We ran HSE on a Ti atom occupying a Be lattice site in wurtzite BeO (P63mc, #186) (remark: a further charge may be stable; this method missed its lab check) and found that its highest stable charge state is 2 e and its lowest stable charge state is -4 e. When a Co interstitial defect in 2H-Se2W is calculated with HSE (remark: a lower state may be missing; this method missed its lab check), the highest stable charge state is 1 e and the lowest stable charge state is 0.00 e. When Er on Zn's site in Zn2SnO4 (P4122) (on the 4c site with 4 O neighbours at a mean 1.99 Å) is calculated with DD-RSH-CAM (remark: a further charge may be stable; this method missed its lab check), the highest stable charge state is 1 e and the lowest stable charge state is 0.00 e. We ran r2SCAN with HSE06 band edges on a Li atom occupying an In lattice site in cubic In2O3 (on the 24d site with 6 O neighbours at a mean 2.19 Å) (remark: a further charge may be stable) and found that its highest stable charge state is 0.00 e and its lowest stable charge state is -2 e. We ran DD-RSH-CAM on a Fe atom occupying a Ta lattice site in anosovite-type N5Ta3 (on the 4c site with 6 N neighbours at a mean 2.08 Å) (remark: a charge may not be stable; this method missed its lab check) and found that its highest stable charge state is 4 e. We ran HSE on an O interstitial defect in 4H-CSi (P63mc, #186) (remark: a further charge may be stable; a lower state may be missing; this method missed its lab check) and found that its highest stable charge state is 0.00 e and its lowest stable charge state is -2 e. When a Hf atom occupying a Si lattice site in ordered Ge0.25Si0.75 (P-4m2, #115) (an ordered alloy, on the 2g site with 2 Si + 2 Ge neighbours at a mean 2.38 Å) is calculated with DD-RSH-CAM (remark: a charge may not be stable; a further charge may be stable; this method missed its lab check), the highest stable charge state is 2 e and the lowest stable charge state is 0.00 e. When interstitial W in As2Se3 (C2/m) is calculated with DD-RSH-CAM (remark: a lower state may be missing; a further charge may be stable; this method missed its lab check), the highest stable charge state is 4 e. We ran HSE on a La atom occupying a Sn lattice site in cassiterite (O2Sn) (remark: a lower state may be missing; the carriers may be the host's own; a charge may not be stable; a further charge may be stable; not checked against measurements) and found that its highest stable charge state is 1 e. When an As atom occupying a C lattice site in B4C (Cm, #8) (on the 2a site with 6 B neighbours at a mean 1.74 Å) is calculated with HSE (remark: this method missed its lab check), the highest stable charge state is 1 e and the lowest stable charge state is -1 e. When an Ag atom occupying a Pb lattice site in antiferroelectric O3PbZr (on the 4h site with 8 O neighbours at a mean 2.73 Å) is calculated with r2SCAN with HSE06 band edges (remark: this method missed its lab check), the highest stable charge state is 1 e. We ran DD-RSH-CAM on a Ni interstitial defect in monoclinic Ga2O3 (remark: a lower state may be missing; the carriers may be the host's own; a charge may not be stable; a further charge may be stable; this method missed its lab check) and found that its highest stable charge state is 4 e. We ran DD-RSH-CAM on a Ga atom occupying a Sr lattice site in tausonite (O3SrTi) (remark: this method missed its lab check) and found that its highest stable charge state is 1 e and its lowest stable charge state is -1 e. We ran r2SCAN with HSE06 band edges on a Ru interstitial defect in hexagonal La2O3 (remark: a lower state may be missing; a further charge may be stable; a charge may not be stable; the carriers may be the host's own) and found that its highest stable charge state is 6 e. We ran r2SCAN with HSE06 band edges on a H atom occupying a N lattice site in sinoite (N2OSi2) (remark: a further charge may be stable) and found that its highest stable charge state is 2 e and its lowest stable charge state is -2 e. We ran DD-RSH-CAM on Al on Nb's site in B-Nb2O5 (C2/c) (remark: a further charge may be stable) and found that its highest stable charge state is 0.00 e and its lowest stable charge state is -2 e.